Computed values

* Ta2WMoSe8 (P3m1), I substituting for Se (site 1 of 8), 1 in 24: MS1 DOS within ~0.4 eV of E<sub>F</sub> 0.329 states/eV per atom
* Hf<sub>4</sub>Ru<sub>5</sub>Zn (P4/mmm, tetragonal), neutral missing ruthenium atom (v<sub>Ru</sub>) (14-fold site), 40 atoms/cell: r2SCAN meta-GGA average outward relaxation of the first-neighbor shell around the defect -0.002 Å, max. displacement of host atoms 0.034 Å